Q: What does r²SCAN give for an isolated In atom dissolved in a-SiOₓ of composition x = 1.5 (q = +1, cell-to-cell mean) (remark: the glass is a bond-switching model)?
A: The M$_{tot}$ (initial state of migration) is 0 μ_B, the nearest-neighbour distance of In in the initial state of migration is 2.71 angstrom and the strain energy of the glass in the initial state of migration is 0.24 eV.

Q: What does HSE06-D3(BJ)//r²SCAN+rVV10 give for the reaction [C6H5N]H* + MoO2Cl2 → [C6H5N]MoO2Cl* + HCl at a full inhibitor layer of aniline (bound by aniline + OH* → C6H6N* + H2O; 2.7 per nm²), less one molecule per cell, on a-MoO$_3$ with 4.1 OH/nm² (Mo native oxide model) (lateral cell area: 1.46 nm²) (remark: not checked against measurements; a structure isn't fully relaxed; from a constrained structure, not a true saddle; one patch of a glass that a learned potential made)?
A: The apparent activation energy relative to the separated reactants is 0.52 eV and the barrier height measured from the adsorbed state is 1.65 eV.

Q: What does one-shot HSE06 on r²SCAN+rVV10 orbitals and geometries give for a free-standing (100) film of 6 cation layers cut from rutile (P42/mnm) SnO2 (2×1 cell, with 1 NH3 taken up on each face per 30 Å² cell) (remark: not checked against measurements; sensitive to the arrangement of H; a one-shot gap may be too wide; the k-mesh can miss a band edge)?
A: The E$_{vac}$ − E$_{CBM}$(bulk) averaged over both faces is 4.29 eV.

Q: What does HSE06 ΔSCF on r²SCAN geometries give for a Ga atom (with a share of the trapped electrons; neighbours O at 1.87, 1.87 and 1.96 Å; nearest metal Ga at 2.50 Å; 1.51 Å from the defect) at an O vacancy (charge 0; the missing O was bonded to 3 Ga; nearest metals Ga at 1.5 Å, Ga at 1.7 Å, Ga at 2.5 Å, In at 3.0 Å and Ga at 3.3 Å) in amorphous In-Ga oxide (In:Ga = 1:1) (remark: not checked against measurements; a learned potential made the glass)?
A: The Ga 2p core-level binding energy shift relative to the Ga average in the defect-free film is -0.53 eV.

Task: estimate the HSE result for Cu on In's site in bixbyite In2O3 (space group Ia-3) (charge +1, spin 3/2, on the In site with 6 O at a mean 2.18 Å, about C1 symmetry, nucleus: O with 1 Cu at 2.08 Å and 3 In at 2.16 to 2.22 Å, 2.08 Å from the atom with the most spin) (remark: the ground state is unsure).
Answer: ¹⁷O A-tensor eigenvalue of smallest magnitude -5.33 MHz, oxygen-17 hyperfine interaction tensor eigenvalue with the middle absolute value -5.68 MHz, ¹⁷O HFC principal value A$_{ii}$ (greatest in magnitude) -32.1 MHz and core-polarization contribution to the ¹⁷O isotropic hyperfine coupling constant 7.25 MHz

Task: estimate the CCSD(T)//ωB97X-D3(BJ) result for the Rh(NO)⁻ + CO channel of dissociative attachment to Rh(CO)(NO) in the gas phase (remark: not checked against measurements; some of this molecule's thresholds have a large triples correction).
Answer: 0 K thermochemical threshold energy 0.89 eV

Q: What does harmonic transition-state theory on RPBE//rev-vdW-DF2 give for the reaction N2* → 2 N* on Ru/Si-terminated CsCl-type RuSi(110) (remark: a much lower path may exist)?
A: The log10 k$_f$(200 °C) in s⁻¹ is -20.4, the log10 k$_f$(300 °C) in s⁻¹ is -14.8, the log10 k$_f$(400 °C) in s⁻¹ is -10.9, the log10 k$_b$ (s⁻¹ per site, unit coverages) at 300 °C is -4.5 and the log10 of the reaction probability per incident gas molecule at 300 °C is -29.4.

Task: estimate the HSE06 on r²SCAN geometries result for an H atom (neighbours Zn at 1.63 Å (which has 3 O), In at 1.89 Å (4 O); nearest O at 2.73 and 2.77 Å) at an O vacancy holding two H (charge 0; as two H on metals; the missing O was bonded to 1 In, 1 Ga and 1 Zn; nearest metals Zn at 2.6 Å, In at 2.6 Å, Ga at 2.7 Å, Zn at 2.9 Å and Zn at 3.2 Å) in low-density a-InGaZnO$_4$ (ρ = 5.53 g/cm³) (remark: such values missed their lab check, which had only other elements; a learned potential made the glass).
Answer: ²H quadrupole coupling constant C_Q 0.084 MHz and quadrupolar asymmetry parameter η$_Q$ 0.12

Task: estimate the r²SCAN ΔSCF result for an O atom (neighbours Ga at 1.79 Å (which has 4 O), Ga at 1.82 Å (5 O); 3.53 Å from the defect) at an O vacancy holding one H (charge -1; as H on metal; the missing O was bonded to 2 Ga and 2 Zn; nearest metals Ga at 1.1 Å, Ga at 1.7 Å, Zn at 2.5 Å, Ga at 3.2 Å and Zn at 3.4 Å) in amorphous Ga-Zn oxide (Ga:Zn = 2:1) (remark: not checked against measurements; a learned potential made the glass; metals trap two of the electrons, and in HSE06 such forms are almost never as stable as charge +1; includes a lasting rearrangement of the glass; without the cell's charged background, about 0.2 eV higher per unit of positive charge).
Answer: O 1s core-level binding energy shift relative to the O average in the defect-free film -1.00 eV

Task: estimate the HSE06+rVV10 on r²SCAN+rVV10 geometries result for single Fe atom on freestanding monolayer h-BN with one B vacancy (adsorbed state, 71-atom supercell of the sheet).
Answer: top filled electronic level, measured from the vacuum level on the side where the atom sits -6.06 eV and absolute LUMO level on the vacuum scale, atom side -2.94 eV

Task: estimate the HSE result for a helium interstitial in m-ZrO$_2$ (most stable configuration on the diffusion path) (remark: not checked against measurements).
Answer: relaxation volume ΔV$_{rel}$ of the 0 charge state 2.3 Å^3

Task: estimate the r²SCAN-D4//ωB97X-D3(BJ) result for the gas-phase dissociative ionization e⁻ + ZnEt2(PMe3) → ZnEt2⁺ + PMe3 + 2 e⁻ (remark: not checked against measurements).
Answer: 0 K thermochemical threshold energy 8.20 eV

Q: What does ωB97M(2) with measured sublimation enthalpies give for the reaction Ru(acac)2(CO)2(g) + 1/3 CH3CH(CH3)OH(g) → Ru(s) + Hacac(g) + 1/3 CH3C(CH3)O(g) + 10/3 CH2CO(g) + 1/3 CO2(g) (Hacac: acetylacetone (enol), acac: acetylacetonate) (remark: the same calculation in ωB97M-V missed its lab check)?
A: The ΔH$_r$ at 298 K is 4.81 eV.

Q: What does r²SCAN+rVV10 give for a shorted capacitor of tetragonal (P4mm) KNbO3 (001) between Co-ended CoAl(001) electrodes (17 cation planes thick, ending in KO, CsCl-type CoAl strained to fit the film, abrupt single-domain model, at the interface that the polarization points away from) (remark: not checked against measurements)?
A: The surface density of contacts between the film's O and the electrode's Co is 6.3 per nm², the smallest interatomic separation between film-side O and electrode-side Co is 1.80 angstrom, the average O–Co contact length (O in the film, Co in the electrode) is 1.80 angstrom, the surface density of contacts between the film's K and the electrode's Co is 31.7 per nm², the smallest interatomic separation between film-side K and electrode-side Co is 2.41 angstrom and the average K–Co contact length (K in the film, Co in the electrode) is 3.31 angstrom.

Task: estimate the PBE0-D3(BJ)//ωB97X-D3(BJ) result for the formation of rearranged SiCl(AsH$_3$)⁻ and neutral Cl by DEA to SiCl$_2$(AsH$_3$) in the gas phase (remark: not checked against measurements).
Answer: 0 K thermochemical threshold energy 1.06 eV

Q: What does r²SCAN+rVV10 give for Sc-substituted wurtzite AlN (16.7% of all cation sites) with substitution limited to every second c-plane cation layer (fully relaxed Al$_{40}$Sc$_8$N$_{48}$ supercell) (remark: this method missed its lab check)?
A: The high-frequency relative permittivity ε$_∞$ perpendicular to c is 4.62 and the ε$_∞$,∥ is 4.77.

Task: estimate the RPBE//r²SCAN+rVV10 result for an inhibitor layer of diethyl sulfide (bound by Et2S → C2H5S* + C2H5*) on Mo (110), bare (lateral cell area: 1.54 nm²) (remark: r2SCAN+rVV10 missed its lab check on layers' densities and losses).
Answer: saturation packing density, limited by available sites or by a loss of over 2.1 eV in energy gain relative to the first molecule 2.6 molecules per nm²

Q: What does HSE give for a-InGaZnO (In:Ga:Zn = 1:3:2) with one O atom replaced by N (O site, first coordination shell in the undefected structure: 2 Ga (1.84, 1.85 Å) + 1 Zn (1.99 Å)) (remark: a learned potential made the glass; not checked against measurements, and a related check on crystals missed; the RPA puts such levels lower in energy; one site in one model)?
A: The (+/-) transition level below the conduction band is 1.06 eV.

Q: What does RPBE//r²SCAN+rVV10 give for the reaction O(surface) + F2(g) → 2 F(surface) + 1/2 O2(g) on fluorinated MgO(111), with 13.1 bridging F per nm², after replacing 6.6 O per nm² by 2 F each (0.92 nm² cell) (remark: not checked against measurements; a rebuilt layer, which a real surface needn't reach)?
A: The coverage-averaged reaction energy, 0 → this coverage is -4.81 eV.

Q: What does ωB97M-V//PBE0-D3(BJ) give for the gas-phase reaction Cu(hfac)2 + HF → CuF(hfac) + Hhfac (hfac: hexafluoroacetylacetonato) (remark: not checked against measurements)?
A: The enthalpy of reaction at 298 K is 98.3 kJ mol⁻¹, the free energy change ΔG for the reaction at 298 K, 1 bar is 77 kJ mol⁻¹, the free energy change ΔG for the reaction at 500 K, 1 bar is 60 kJ mol⁻¹ and the free energy change ΔG for the reaction at 700 K, 1 bar is 44 kJ mol⁻¹.

Task: estimate the r²SCAN+rVV10 with HSE06 band edges result for a copper interstitial in 2H-MoTe$_2$ (space group P6$_3$/mmc) (remark: a lower state may be missing).
Answer: maximum stable charge state 1 e and minimum stable charge q$_{min}$ 0.00 e

Q: What does ωB97M-V//ωB97X-D3(BJ) give for TeH⁺ formation from gaseous TeHCl⁺ by neutral loss of Cl (remark: not checked against measurements)?
A: The dissociation energy (T = 0 K) is 2.62 eV.

Task: estimate the PBEsol on r²SCAN+rVV10 geometries result for a free-standing (112) slab of tetragonal (P42/nmc) HfO$_2$ with 10 cation layers (indexed with a = 3.6 Å, b = 3.6 Å, c = 5.2 Å, no adsorbates) (remark: not checked against measurements; the film left that phase as it relaxed, and what it became depends on the search).
Answer: surface excess energy per unit area relative to the parent crystal, averaged over both sides 1.360 J m⁻², E − E(bulk monoclinic P21/c) 443.5 meV per cation and magnitude of the vacuum-level step across the film 0.01 eV

Q: What does LAK on r²SCAN+rVV10 geometries give for 2H-MoS$_2$:P (P63/mmc, [P] = 7.7×10²⁰ cm⁻³, 2.08% of S sites) (layered bulk crystal, periodic neutral dopants, pristine r2SCAN+rVV10 cell, no SOC) (remark: the same calculation in HSE06 missed its lab check)?
A: The optical effective mass along c of the undoped host in the rigid-band approximation at the same hole concentration is 1.05 mₑ and the optical mass m*$_{opt}$ normal to c (undoped host, rigid bands, same hole concentration) is 0.781 mₑ.

Q: What does r²SCAN on HSE06 geometries give for a carbon interstitial in β-Ga$_2$O$_3$ (space group C2/m) (charge +3, spin 1/2, about Cs symmetry, nucleus: Ga with 6 O at 1.87 to 2.16 Å, 2.56 Å from the atom with the most spin) (remark: this charge is never the stable one; the sign means little, as η is near 1)?
A: The C$_Q$(⁶⁹Ga) is 21.6 MHz.

Task: estimate the ωB97M-V//ωB97X-D3(BJ) result for the gas-phase dissociation BCl(NMe2)⁺ → B(NMe2) + Cl⁺ (remark: not checked against measurements).
Answer: dissociation energy (T = 0 K) 10.36 eV

Task: estimate the r²SCAN result for the tetragonal polymorph of Hf$_{0.5}$Zr$_{0.5}$O$_2$ (P42/nmc) with titanium replacing 37.5% of the host cations (no applied stress, one SQS realization with cell contents Ti$_{12}$Hf$_{10}$Zr$_{10}$O$_{64}$) (remark: the same calculation in r2SCAN+rVV10 missed its lab check; the tetragonal cell is distorted, and is tetragonal only on average).
Answer: average low-frequency dielectric constant at constant strain 46.5, smallest principal component of the clamped static dielectric tensor 21.1, middle principal static relative permittivity at fixed strain 47.7 and largest principal static relative permittivity ε^S 70.7

Q: What does r²SCAN-D4//ωB97X-D3(BJ) give for the gas-phase dissociative ionization e⁻ + Rh(allyl)(CO)3 → Rh(CO)3 + allyl⁺ + 2 e⁻ (remark: not checked against measurements)?
A: The 0 K thermochemical threshold energy is 10.50 eV.

Task: estimate the r²SCAN result for Si-for-Ta substitution in amorphous Ta$_2$N (arithmetic mean over sites) (remark: not checked against measurements; a learned potential made the glass).
Answer: formation energy of the substitutional atom, bulk Si and Ta references 1.22 eV

Q: What does r²SCAN on HSE06 geometries give for As on Si's site next to O on C's site in 4H-SiC (space group P63mc) (4H polytype, charge +2, spin 1/2, on the hexagonal site of C and the quasi-cubic site of Si, about Cs symmetry, nucleus: Si with 4 C at 1.87 to 1.89 Å, 2.98 Å from the atom with the most spin) (remark: the isotropic part lacks core polarization)?
A: The ²⁹Si a$_{iso}$ is -22.2 MHz and the axial component b of the ²⁹Si hyperfine tensor (A∥ = a + 2b) is -3.27 MHz.

Task: estimate the rev-vdW-DF2 result for the Ni(CH$_3$N(CH$_2$)CH$_2$CH(CH$_3$)O) adspecies on (111)-oriented Ni (remark: this method missed its lab check).
Answer: ΔE$_f$ (vs. Ni(s), CH$_4$(g), NH$_3$(g), H$_2$O(g), H$_2$(g)) 4.53 eV

Q: What does r²SCAN on r²SCAN+rVV10 geometries give for a C atom (in C5H2F6O2; bonded to H and 2 C) of reacted hexafluoroacetylacetone (enol) (inserted into a surface Si-Si bond) on dimerized Si(100) (2×1) fully covered by OH/H pairs, one per dimer, with the OH groups in line along one side of the row (surface coverage 0.85 nm⁻²) (remark: other products may be lower)?
A: The ground-state Bader charge of C is 0.05 e, the Bader charge on core-ionised C, counting the hole's positive charge is -1.19 e and the gain in QTAIM electron population of the adsorbate due to the core hole (exaggerates the charge transfer) is 0.21.